Simulation summary

compound	space group	method	result
Rb2HgNiF6	Fm-3m	r2SCAN+U	F 2p orbital occupancy per atom 5.8; mean energy of the filled fluorine 2p states measured from the valence band edge -3.04 eV
cubic perovskite CsCaBr3	Pm-3m	r2SCAN+rVV10	Cs 5p orbital occupancy per atom 6.0; mean energy of the filled cesium 5p states measured from the valence band edge -6.59 eV; Br 4p orbital occupancy per atom 5.8; mean energy of the filled bromine 4p states measured from the valence band edge -1.08 eV
C14H15BrO4S	P-1	r2SCAN+rVV10	C 2p orbital occupancy per atom 2.8; mean energy of the filled carbon 2p states measured from the valence band edge -5.00 eV; H 1s orbital occupancy per atom 0.7; mean energy of the filled hydrogen 1s states measured from the valence band edge -5.27 eV; O 2p orbital occupancy per atom 4.4; mean energy of the filled oxygen 2p states measured from the valence band edge -4.07 eV
Co2Fe3V(PO4)6	P1	r2SCAN+U	P 3p orbital occupancy per atom 1.0; mean energy of the filled phosphorus 3p states measured from the valence band edge -5.42 eV; O 2p orbital occupancy per atom 5.1; mean energy of the filled oxygen 2p states measured from the valence band edge -3.25 eV
Ca3Mg2Ni2As4	P-3m1	r2SCAN meta-GGA	Ni 3d orbital occupancy per atom 9.0; EF-referenced center of mass of the occupied Ni 3d partial DOS -1.34 eV; As 4s orbital occupancy per atom 1.7; EF-referenced center of mass of the occupied As 4s partial DOS -10.76 eV; As 4p orbital occupancy per atom 4.7; EF-referenced center of mass of the occupied As 4p partial DOS -2.65 eV
Mg4AgAu2	R-3m	r2SCAN meta-GGA	Ag 4d orbital occupancy per atom 9.9; EF-referenced center of mass of the occupied Ag 4d partial DOS -5.42 eV; Au 5d orbital occupancy per atom 9.8; EF-referenced center of mass of the occupied Au 5d partial DOS -5.19 eV
MgAu2Bi	P4/mmm	r2SCAN meta-GGA	Au 5d orbital occupancy per atom 9.8; EF-referenced center of mass of the occupied Au 5d partial DOS -4.77 eV; Bi 6s orbital occupancy per atom 2.0; EF-referenced center of mass of the occupied Bi 6s partial DOS -10.95 eV; Bi 6p orbital occupancy per atom 3.4; EF-referenced center of mass of the occupied Bi 6p partial DOS -3.31 eV
C13H18ClNO2	P-1	r2SCAN+rVV10	C 2p orbital occupancy per atom 2.8; mean energy of the filled carbon 2p states measured from the valence band edge -4.65 eV; H 1s orbital occupancy per atom 0.7; mean energy of the filled hydrogen 1s states measured from the valence band edge -5.35 eV; O 2p orbital occupancy per atom 4.7; mean energy of the filled oxygen 2p states measured from the valence band edge -2.36 eV